beta-Ga2O3 [C2/m, no. 12], Li-on-Ga substitution, in its lowest form at each charge; HSE (remark: not checked against measurements); relaxation volume (charge state -1, electron reservoir at the VBM) 1.6 Å3; relaxation volume of the defect with charge -1, electron chemical potential at the CBM -5.8 Å3
C [Fd-3m, no. 227], F interstitial, in the lowest form on its migration path; HSE (remark: the same calculation in r2SCAN missed its lab check); relaxation volume (charge state +1, electron reservoir at the VBM) 10.1 Å3; relaxation volume of the defect with charge +1, electron chemical potential at the CBM 11.0 Å3
monoclinic ZrO2 [P21/c, no. 14], Si-on-Zr substitution, in its lowest form at each charge; HSE (remark: not checked against measurements); relaxation volume (charge state -1, electron reservoir at the VBM) 3.4 Å3; relaxation volume of the defect with charge -1, electron chemical potential at the CBM 4.0 Å3
diamond cubic Si [Fd-3m], In on Si's site next to interstitial Na, in its lowest form at each charge; DD-r2SCAN; V_rel (q = 0) 24.6 Å3; slope of the defect formation energy versus biaxial strain in the (001) plane (tensile positive) for charge state 0 -193 meV/%; strain derivative of the defect formation energy for uniaxial stress along [110] (tensile strain positive), charge state 0, minimum over defect orientations -98 meV/%; strain derivative of the defect formation energy for uniaxial stress along [110] (tensile strain positive), charge state 0, maximum over defect orientations -82 meV/%